Simulation summary

Ga2InAsSb2 in P3m1, trigonal, (0001) biaxial strain, ε = -1.2%; GGA-PBEsol; density of states within about 0.2 eV of the Fermi level 0.091 states/eV per atom; energy relative to the unstrained cell 2.806 meV/atom; mean in-plane stress, positive in tension -1.281 GPa
MgMo4GeC2 in P-6m2, hexagonal; GGA-PBEsol; density of states within about 0.2 eV of the Fermi level 0.501 states/eV per atom; shear modulus (Hill average) 106.9 GPa; Young's modulus (Hill average) 266.8 GPa; elastic constant C11 316.8 GPa; elastic constant C12 87.38 GPa; elastic constant C13 122.8 GPa
Pd5Ru in P-62m, hexagonal, uniaxial [11-20] strain of +1.5%; GGA-PBEsol; density of states within about 0.2 eV of the Fermi level 1.882 states/eV per atom; energy relative to the unstrained cell 2.037 meV/atom; uniaxial stress, positive in tension 3.024 GPa
Pt3SSe2Te3 in P3m1, +3% uniaxial strain along [1-100], other dimensions held; rVV10; density of states within about 0.2 eV of the Fermi level 0.364 states/eV per atom; energy relative to the unstrained cell 9.120 meV/atom; uniaxial stress, positive in tension 3.998 GPa